Relaxed structures from a DFT study of the reaction RhCl3* → RhCl2* + Cl* on Al/Rh-terminated RhAl(110) precovered with 15.8 Rh per nm²

They can include metastable forms and reference structures, such as a clean host or a free molecule. Learned potentials proposed many of the starting structures, and made any amorphous part.

A slab (Al32Rh48), relaxed in rev-vdW-DF2 with the first 32 atoms held:
80
Lattice="10.3569 0 0 -3.4523 9.7646 0 0 0 25" pbc="T T F"
Rh 0.863 1.221 6
Al 3.452 1.221 6
Rh 6.042 1.221 6
Al 8.631 1.221 6
Al 0 3.662 6
Rh 2.589 3.662 6
Al 5.178 3.662 6
Rh 7.768 3.662 6
Rh -0.863 6.103 6
Al 1.726 6.103 6
Rh 4.315 6.103 6
Al 6.905 6.103 6
Al -1.726 8.544 6
Rh 0.863 8.544 6
Al 3.452 8.544 6
Rh 6.042 8.544 6
Al 0 0 8.114
Rh 2.589 0 8.114
Al 5.178 0 8.114
Rh 7.768 0 8.114
Rh -0.863 2.441 8.114
Al 1.726 2.441 8.114
Rh 4.315 2.441 8.114
Al 6.905 2.441 8.114
Al -1.726 4.882 8.114
Rh 0.863 4.882 8.114
Al 3.452 4.882 8.114
Rh 6.042 4.882 8.114
Rh -2.589 7.324 8.114
Al 0 7.324 8.114
Rh 2.589 7.324 8.114
Al 5.179 7.324 8.114
Rh 0.872 1.212 10.217
Al 3.469 1.194 10.243
Rh 6.035 1.223 10.186
Al 8.641 1.246 10.192
Rh 2.605 3.635 10.239
Al 0.01 3.651 10.225
Rh 7.759 3.685 10.195
Rh -0.854 6.094 10.217
Al 1.743 6.077 10.243
Rh 4.309 6.106 10.186
Al 6.915 6.128 10.192
Al -1.716 8.533 10.225
Rh 0.879 8.517 10.239
Rh 6.033 8.567 10.195
Al 5.167 3.647 10.258
Al 3.441 8.53 10.258
Rh 7.727 0.13 12.222
Rh 6 5.012 12.222
Rh 4.354 2.315 12.336
Rh 9.466 2.467 12.254
Rh 0.866 4.842 12.269
Rh 2.629 7.198 12.336
Rh 7.74 7.349 12.254
Rh -0.86 9.724 12.269
Al 10.346 0.023 12.439
Al 6.899 2.592 12.359
Al 8.62 4.905 12.439
Al 5.173 7.474 12.359
Al 1.748 2.373 12.457
Al 3.489 4.72 12.499
Al 0.021 7.255 12.457
Al 1.763 9.602 12.498
Rh 6.315 1.259 14.31
Rh 4.589 6.142 14.31
Rh 8.146 3.359 14.427
Rh 6.42 8.241 14.427
Rh 1.32 0.688 14.48
Rh 8.997 0.908 14.464
Rh 0.467 3.115 14.477
Rh 5.536 3.735 14.471
Rh -0.407 5.57 14.481
Rh 7.271 5.79 14.463
Rh -1.259 7.998 14.476
Rh 3.81 8.617 14.47
Rh 3.895 0.244 14.558
Rh 3.096 2.739 14.608
Rh 2.168 5.126 14.559
Rh 1.37 7.621 14.607
